Calculated properties

| Formula | Case | Theory | Computed band gap [eV] |
|---|---|---|---|
| cadmium selenide (CdSe) | (10$\bar{1}$0)-oriented film, around 8 angstroms thick, outermost selenium swapped out for sulfur | DFT-HSE06 | 2.42 |
| manganese selenide (MnSe) | (001)-oriented film, around 8 angstroms thick, outermost manganese swapped out for zinc | PW91 | 0.00 |